{"compound": "the aqueous cleavage of the Si-O bond of SiF3-OSiF3 (a cluster model of SiO2) by HF with H3O⁺", "system": "3 further explicit waters, etchant at 1 mol/L, its parts already together, associative path", "method": "LC-ωPBE-D3(BJ)/SMD//B3LYP-D4", "remark": "this method missed its lab check", "ΔG of the product complex vs. separated reactants (25 °C) [kJ/mol]": 33.6}
{"compound": "aqueous reaction Si(NH2)F2-N(SiH3)2 + HF2⁻ (Si–N scission, SiN_x cluster model)", "system": "3 extra explicit H2O, [etchant] = 1 M, associative pathway", "method": "ωB97M-V/SMD//B3LYP-D4", "remark": "this method missed its lab check", "ΔG of the product complex vs. separated reactants (25 °C) [kJ/mol]": -104.0}
{"compound": "the aqueous cleavage of the Ge-O bond of GeCl(OH)2-OGeH3 (a cluster model of GeO2) by water", "system": "3 further explicit waters, in pure water, associative path", "method": "ωB97M-V/SMD//B3LYP-D4", "remark": "this method missed its lab check", "ΔG of the product complex vs. separated reactants (25 °C) [kJ/mol]": 16.1}
{"compound": "wet-etch reaction in which aqueous HF2⁻ breaks the Ge-Ge bond of germanium modeled as a Ge(OH)3-GeH3 cluster", "system": "3 extra explicit H2O, [etchant] = 1 M, associative pathway", "method": "PBE0-D3(BJ)/SMD//B3LYP-D4", "remark": "this method missed its lab check", "ΔG of the product complex vs. separated reactants (25 °C) [kJ/mol]": 9.6}
{"compound": "the aqueous cleavage of the Si-H bond of Si-H on the dimer of a nine-atom cage cut from Si(100) and capped with H (a cluster model of silicon) by F⁻", "system": "3 further explicit waters, etchant at 1 mol/L, associative path", "method": "LC-ωPBE-D3(BJ)/SMD//B3LYP-D4", "remark": "this method missed its lab check", "ΔG of the product complex vs. separated reactants (25 °C) [kJ/mol]": 9.8}
{"compound": "the aqueous cleavage of the Ge-Si bond of GeH(OH)2-SiH3 (a cluster model of SiGe) by F⁻", "system": "3 further explicit waters, etchant at 1 mol/L, associative path", "method": "r2SCAN-D4/SMD//B3LYP-D4", "remark": "this method missed its lab check", "ΔG of the product complex vs. separated reactants (25 °C) [kJ/mol]": -2.5}
{"compound": "the aqueous cleavage of the Si-N bond of Si(OH)3-NHSiF3 (a cluster model of silicon nitride) by OH⁻", "system": "3 further explicit waters, etchant at 1 mol/L, associative path", "method": "ωB97M-V/C-PCM//B3LYP-D4", "remark": "this method missed its lab check", "ΔG of the product complex vs. separated reactants (25 °C) [kJ/mol]": -43.4}
{"compound": "Si–Si bond rupture in aqueous medium with OH⁻ as the etching species (silicon represented by the cluster SiH2(OH)–Si(OH)3)", "system": "3 extra explicit H2O, [etchant] = 1 M, associative pathway", "method": "r2SCAN-D4/SMD//B3LYP-D4", "remark": "this method missed its lab check", "ΔG of the product complex vs. separated reactants (25 °C) [kJ/mol]": -151.7}